Calculated properties

antipolar orthorhombic (Pbca) HfO2 with Ti on 6.25% of the cation sites, clamped to the polar phase's (001) plane at +3% biaxial strain, in its own lowest orientation, one quasi-random Hf30Ti2O64 cell by PBEsol (remark: not checked against measurements) => energy relative to the monoclinic film 106.8 meV per formula unit
Si-alloyed polar Pca2₁ Hf0.5Zr0.5O2 with Si on 6.25% of cation sites, coherent with the (001) plane of the polar phase at +1% biaxial strain, in its own most stable orientation, one SQS supercell (Hf15Zr15Si2O64) by LDA (remark: not checked against measurements) => energy relative to the monoclinic film 43.6 meV per formula unit
Hf0.5Zr0.5O2, tetragonal, S.G. P42/nmc, 6.25% of cation sites occupied by Ge, coherent with the (111) plane of the polar phase at +3% biaxial strain, in its own most stable orientation, one SQS supercell (Hf15Zr15Ge2O64) by r²SCAN+rVV10 (remark: this method missed its lab check; the tetragonal cell is distorted, and is tetragonal only on average) => energy relative to the monoclinic film 5.1 meV per formula unit
tetragonal (P42/nmc) ZrO2 with Al on 6.25% of the cation sites and compensating vacancies on 1.56% of the O sites, clamped to the polar phase's (111) plane at +3% biaxial strain, in its own lowest orientation, one quasi-random Zr30Al2O63 cell by r²SCAN+rVV10 (remark: this method missed its lab check; the tetragonal cell is distorted, and is tetragonal only on average) => energy relative to the monoclinic film 5.1 meV per formula unit
ZrO2, tetragonal, S.G. P42/nmc, 6.25% of cation sites occupied by Si, coherent with the (001) plane of the polar phase at 0% biaxial strain, in its own most stable orientation, one SQS supercell (Zr30Si2O64) by PBEsol (remark: the same calculation in r2SCAN+rVV10 missed its lab check; the tetragonal cell is distorted, and is tetragonal only on average) => energy relative to the monoclinic film -9.0 meV per formula unit
Si-alloyed polar Pca2₁ HfO2 with Si on 6.25% of cation sites, coherent with the (001) plane of the polar phase at +2% biaxial strain, in its own most stable orientation, one SQS supercell (Hf30Si2O64) by LDA (remark: not checked against measurements) => energy relative to the monoclinic film 60.7 meV per formula unit